When the (11-20) surface of InAu2Sb (P-6m2) (6.5 Å film) is calculated with MACE-MPA-0 (machine-learned potential), the surface formation energy is 0.54 J/m^2.
We ran hybrid DFT (HSE06) on the (110) surface of MoRhPt (I4mm) (9.7 Å film) (remark: doubtful: it includes the strain energy of another functional's geometry) and found that its surface formation energy is 2.82 J/m^2.
We ran DFT (r2SCAN) on a (100) slab of HfGeS (P4/nmm) (9.0-Å-thick slab) (remark: doubtful: it includes the strain energy of another functional's geometry) and found that its surface formation energy is 1.32 J/m^2.
When a (100) slab of Cd<sub>2</sub>SeTe (P4/nmm) (8.3-Å-thick slab) is calculated with PBEsol+D3(BJ) (remark: doubtful: it includes the strain energy of another functional's geometry), the surface formation energy is 0.50 J/m^2.
When a (100) slab of Fe<sub>4</sub>Pd<sub>5</sub> (I4/mmm) (8.0-Å-thick slab) is calculated with PET-OMat-S (machine-learned potential), the surface formation energy is 1.70 J/m^2.
When a (11-20) slab of SnGe<sub>3</sub> (R-3) (10.3-Å-thick slab) is calculated with hybrid DFT (HSE06) (remark: doubtful: it includes the strain energy of another functional's geometry), the surface formation energy is 0.66 J/m^2.
We ran DFT (r2SCAN) on the (010) surface of KCNSe (P21/c) (7.5 Å film) and found that its surface formation energy is 0.13 J/m^2.
We ran PET-OMat-S (machine-learned potential) on a (11-20) slab of UAuSn (P6<sub>3</sub>/mmc) (5.0-Å-thick slab) and found that its surface formation energy is 0.78 J/m^2.
When a (110) slab of Ti<sub>4</sub>RhAg (P4/mmm) (8.5-Å-thick slab) is calculated with r2SCAN+rVV10, the surface formation energy is 2.36 J/m^2.
When the (11-20) surface of BaSrTe2 (R3m) (9.4 Å film) is calculated with r2SCAN+D4, the surface formation energy is 0.59 J/m^2.
When the (100) surface of Nb2WMo6 (C2/m) (6.1 Å film) is calculated with DFT (r2SCAN), the surface formation energy is 3.31 J/m^2.
We ran PET-OMat-S (machine-learned potential) on the (100) surface of orthorhombic CaVO3 (Pnma) (5.3 Å film) and found that its surface formation energy is 0.79 J/m^2.
When a (10-11) slab of Sc<sub>2</sub>C (discandium carbide) (R-3m) (14.1-Å-thick slab) is calculated with DFT (r2SCAN), the surface formation energy is 1.64 J/m^2.
When a (010) slab of Cd<sub>2</sub>P<sub>3</sub>I (C2/c) (13.9-Å-thick slab) is calculated with optB86b-vdW (remark: doubtful: it includes the strain energy of another functional's geometry), the surface formation energy is 0.91 J/m^2.
When a (110) slab of CaMgAgGa (F-43m) (4.9-Å-thick slab) is calculated with DFT (LDA) (remark: doubtful: it includes the strain energy of another functional's geometry), the surface formation energy is 0.79 J/m^2.
When a (101) slab of tetragonal hafnia (11.7-Å-thick slab) is calculated with hybrid DFT (HSE06), the surface formation energy is 1.21 J/m^2.